Simulation summary

| Formula | System | Method | Remark | X-ray absorption cross-section σ at O K-edge peak 1 of 2 [Mb] | Oxygen K-edge photoabsorption cross section at peak 2 of 2 [Mb] |
|---|---|---|---|---|---|
| InGaZnO<sub>4</sub> quenched into the amorphous state at 3 K ps⁻¹ | O atom (neighbours Ga at 1.88 Å (which has 5 O), Zn at 1.96 Å (4 O), Zn at 2.02 Å (4 O), In at 2.23 Å (6 O)), defect-free, quenched sample 1, 1 eV broadening, energy scale calibrated to ZnO's measured peak | LAK with a full core hole on r²SCAN geometries | not checked against measurements; a learned potential made the glass | 1.20 | 0.37 |